Calculated properties

LiMnO5P (C2/c) was studied in DFT-r2SCAN, where its largest atom-resolved magnetic moment equals 2.35 μ_B, its μ_0M_s equals 0.00 T and its ferromagnetic stabilization energy relative to the lowest competing magnetic order equals -27 meV per magnetic atom.
Within r2SCAN+U, CoF6Mn (P-1) is found to have a largest atom-resolved magnetic moment of 3.23 μ_B, a μ_0M_s of 0.00 T and a ferromagnetic stabilization energy relative to the lowest competing magnetic order of -86 meV per magnetic atom.
Within DFT-r2SCAN, Pt2VW (P4/mmm) is found to have a largest atom-resolved magnetic moment of 0.96 μ_B, a μ_0M_s of 0.12 T, a magnitude of the spin polarization at the Fermi level of 4 % and a ferromagnetic stabilization energy relative to the lowest competing magnetic order of 4.3 meV per magnetic atom.
Ba2Mn4O11Y2 (Cmmm) was studied in r2SCAN+U, where its largest atom-resolved magnetic moment equals 3.25 μ_B, its μ_0M_s equals 0.00 T and its ferromagnetic stabilization energy relative to the lowest competing magnetic order equals -15 meV per magnetic atom.
Within DFT-r2SCAN, Sr3Fe2ScO8 (P4/mmm) is found to have a largest atom-resolved magnetic moment of 3.39 μ_B, a μ_0M_s of 0.00 T, a magnitude of the spin polarization at the Fermi level of 0.0 % and a ferromagnetic stabilization energy relative to the lowest competing magnetic order of -15.4 meV per magnetic atom.
Gd6SnSb (Fm-3m) was studied in DFT-r2SCAN, where its largest atom-resolved magnetic moment equals 7.70 μ_B, its μ_0M_s equals 2.43 T, its magnitude of the spin polarization at the Fermi level equals 68 % and its ferromagnetic stabilization energy relative to the lowest competing magnetic order equals 59 meV per magnetic atom.
Within DFT-PBE, CrF12Mo3 (R-3) is found to have a largest atom-resolved magnetic moment of 2.27 μ_B, a μ_0M_s of 0.00 T and a ferromagnetic stabilization energy relative to the lowest competing magnetic order of -47 meV per magnetic atom.
Ac2CoO6V (C2/m) was studied in DFT-r2SCAN, where its largest atom-resolved magnetic moment equals 2.51 μ_B, its μ_0M_s equals 0.00 T and its ferromagnetic stabilization energy relative to the lowest competing magnetic order equals -35 meV per magnetic atom.
AgFe2NaO4 (P21) was studied in r2SCAN+U, where its largest atom-resolved magnetic moment equals 3.70 μ_B, its μ_0M_s equals 0.00 T and its ferromagnetic stabilization energy relative to the lowest competing magnetic order equals -278 meV per magnetic atom.
Within DFT-r2SCAN, AsLaMnO6 (P312) is found to have a largest atom-resolved magnetic moment of 2.48 μ_B, a μ_0M_s of 0.00 T and a ferromagnetic stabilization energy relative to the lowest competing magnetic order of -3 meV per magnetic atom.
Within DFT-r2SCAN, Rb3Sc2CrO6 (R-3m) (remark: the magnetic order is undecided) is found to have a largest atom-resolved magnetic moment of 2.55 μ_B, a μ_0M_s of 0.21 T and a ferromagnetic stabilization energy relative to the lowest competing magnetic order of 0.0 meV per magnetic atom.
Within r2SCAN+U, MgFe5O8 (F-43m) is found to have a largest atom-resolved magnetic moment of 4.02 μ_B, a μ_0M_s of 1.22 T and a ferromagnetic stabilization energy relative to the lowest competing magnetic order of -62 meV per magnetic atom.